Simulation summary

DFT (r2SCAN) predicts that 1:2 ordered perovskite Ba3MgNb2O9 (-3.6% uniaxial strain along [0001], other dimensions held) has a m_e* of 0.74 m_e.
DFT-PBE predicts that elpasolite Cs2NaScBr6 [Fm-3m] has a volume per atom of 36.1 Å^3/atom.